* Rh3Si2 (space group P-3m1), point defect Si_Rh^{0} (11-fold site), 30-atom cell: DFT (PBEsol) mean outward relaxation of the nearest neighbours around the defect -0.009 Å, largest host-atom relaxation distance 0.144 Å
* rock-salt ZrN (space group Fm-3m), (110) surface plane, 9.8 Å film: DFT (PBEsol) (remark: doubtful: it includes the strain energy of another functional's geometry) surface energy σ 2.8 J/m^2
* Li3PS2Se2 (space group Fmm2), (110) surface plane, 5.8 Å film: DFT (PBE) surface energy σ 0.3 J/m^2
* ZrSi2 (space group Fddd), (110) surface, 4.4 Å film: DFT (r2SCAN) near-Fermi-level density of states (DOS, window half-width ≈ 0.2 eV) 0.361 states/eV per atom
* LiAlS2 (space group R3m), (11-20) surface, 11.3 Å film: vdW-DF-cx ionization potential 5.8 eV
* Ga2AlSbAs2 (space group Imm2), (100) surface plane, 6.2 Å film: DFT (PBEsol) surface energy σ 0.7 J/m^2
* sinoite (Si2N2O), (110) surface plane, 14.2 Å film: RPBE theoretical smallest direct gap 3.788 eV
* ordered CdS0.5Se0.5 (space group P3m1), point defect As_Se, 1 in 9: PET-OMat-S (machine-learned potential) ΔE_sub 1.7 eV